| formula | space group | system | method | mean density of states in a window of roughly ±0.2 eV centred on E_F [states/eV per atom] | strain energy [meV per atom] | average in-plane stress (tensile positive) [GPa] |
|---|---|---|---|---|---|---|
| Zr3Rh2PdAlIn2 | #38 | +2% (001) biaxial strain, out-of-plane dimension fixed | HSE06 hybrid DFT | 0.413 | 12.84 | 5.303 |